At the HSE06 ΔSCF on r2SCAN+rVV10 geometries level, an F atom (bonded to Si, and to Hf of the surface; F-Si 1.71 Å, F-surface Hf 2.20 Å) of intact adsorbed SiF4 on bare monoclinic-phase HfO₂ (001) substrate (coverage 0.95 per nm²) (remark: its lab check passed, but had no case like this; the surface is metastable, as it has a lower form; at best metastable, as a reacted form is lower; a bond of the surface opens) shows an EB(F 1s) (adsorbate-free surface E_vac = 0, calibrated to one experimental line) of 693.12 eV.